First-principles data

* 1.56 at.% Zn-substituted Ge (Fd-3m, impurity density 6.8×10²⁰ cm⁻³), periodically repeated neutral dopants, lattice constants fixed at the undoped r2SCAN values, no SOC, L-point conduction band edge: TASK on r2SCAN geometries (remark: not checked against measurements) free holes per dopant 2
* GaSb (space group F-43m) doped with C to 1.1×10²¹ cm⁻³ (6.25% substitution of Sb), periodic impurity array (q = 0), undoped r2SCAN+rVV10 latt. params., w/o SOC: LAK on r2SCAN geometries (remark: not checked against measurements) free holes per dopant 1
* GaSb (F-43m) with Mg replacing 1.56% of the Ga atoms (2.7×10²⁰ cm⁻³), periodic impurity array (q = 0), undoped r2SCAN+rVV10 latt. params., w/o SOC: LAK on r2SCAN geometries (remark: not checked against measurements) free holes per dopant 1